Computed values

La2MgRhO6 (P21/c)
functional: DFT (r2SCAN)
nearest neighbours (Rh–O): 1.98 Å
nearest neighbours (Mg–O): 2.04 Å
nearest neighbours (La–O): 2.41 Å

Si (elemental silicon), Bi–vacancy pair moving on the Si sublattice, charge state +1
functional: DFT (r2SCAN)
remark: r2SCAN's barrier changed by -0.30 eV from the smaller supercell to the larger, so it may not be converged in the cell's size; In r2SCAN, at the lowest form, the triplet lies only +0.11 eV from the closed shell before it relaxes, and it has a path only in the smaller cell
migration barrier (in all three dimensions): 1.71 eV

CrPdSbO₆ (100) (P4₂nm, No. 102), top layer 3 O, then PdCrSb, from the bulk band edges
functional: hybrid DFT (HSE06)
electron affinity: 6.2 eV

Cr3Ir (Pm-3n), (111) surface, ending in half a plane of Ir over 3 Cr
functional: DFT (r2SCAN)
moment within spheres of topmost atoms (Cr): 3.21 μB

GaMo4S8 (R3m), neutral Ga vacancy, Ga-rich
functional: DFT (r2SCAN)
formation energy: 3.2 eV

α-platinum(IV) oxide (P6₃mc, No. 186), F_O center, site 2a at 0 0 0.11
functional: r²SCAN+rVV10 with HSE06 band edges
transition level above valence band (+1/0): 1.50 eV
transition level below conduction band (+1/0): 1.55 eV
transition level above valence band (0/-1): 2.56 eV
transition level below conduction band (0/-1): 0.49 eV

Zr₅C₄N (101̄1) (R3̄m, No. 166), top layer half a plane of Zr, then C, Zr, C, Zr, C, Zr and C
functional: DFT (r2SCAN)
work function: 3.4 eV

GaN (gallium(III) nitride), Cd_Ga–P_N center
functional: hybrid DFT (HSE06)
remark: Cd_Ga–P_N can rearrange into a lower defect
net spin moment (charge 0): 1 μB
net spin moment (charge -1): 0 μB

barium zinc antimonide (Ba₂ZnSb₂) (Ibam, No. 72), Zn_Sb center, in the growth that favours it most
functional: r²SCAN+rVV10 with HSE06 band edges
formation energy with Fermi level in mid gap: 1.76 eV

magnesium scandium sulfide thiospinel, Zr_Sc center
functional: DD-RSH-CAM
remark: further charges may be stable
transition level above valence band (+1/0): 2.70 eV
transition level below conduction band (+1/0): 0.54 eV

argutite (germanium oxide), As_Ge center
functional: hybrid DFT (HSE06)
net spin moment (charge +1): 0 μB
net spin moment (charge -1): 0 μB

yttrium scandium oxide (Y₃ScO₆) (Ia3̄, No. 206), Y hopping between interstitial positions, ion charge: 3, path: the easiest
functional: HSE06 on a learned potential's paths
migration barrier: 1.48 eV

β-digallium triselenide
functional: DFT (r2SCAN)
formation energy: -0.7 eV/atom
experiment: Ga2Se3 (phase not stated): formation enthalpy -405.85 kJ/mol (298 K)

C (carbon) (Fd3̄m, No. 227), Crᵢ center
functional: DD-RSH-CAM
transition level above valence band (+2/+1): 0.46 eV
transition level below conduction band (+2/+1): 5.11 eV
transition level above valence band (+1/0): 1.63 eV
transition level below conduction band (+1/0): 3.95 eV
transition level above valence band (0/-1): 3.89 eV
transition level below conduction band (0/-1): 1.69 eV

tantalum niobium carbide (Ta₄NbC₄) (I4/m, No. 87)
functional: DFT (r2SCAN)
volume: 12 Å³/atom

K₄(H₆TeO₆)(P₄O₁₂)·2H₂O (001) (C2/c, No. 15), top layer 2 H, then HO₂ (out of KH₂O₃), O and Te, from the bulk band edges
functional: hybrid DFT (HSE06)
electron affinity: 1.8 eV